{"compound": "atomic P adsorbed on Al/Cu-terminated η2-CuAl(001) (axes b < c < a)", "method": "rev-vdW-DF2", "net Bader charge on the adsorbate [e]": -1.47, "work function change on adsorption (one adsorbate per 1.23 nm²) [eV]": 0.20, "highest harmonic wavenumber of the adsorbate [cm-1]": 235}
{"compound": "lone Y ad-atom on Cu(100)", "method": "r2SCAN+rVV10", "distance to the nearest Cu atom (at the easiest hop's saddle) [Å]": 2.51, "height above the clean surface's outermost atom (at the easiest hop's saddle) [Å]": 1.96, "Bader charge (at the easiest hop's saddle) [e]": 1.39, "magnitude of its Hirshfeld spin moment (at the easiest hop's saddle) [μB]": 0.00}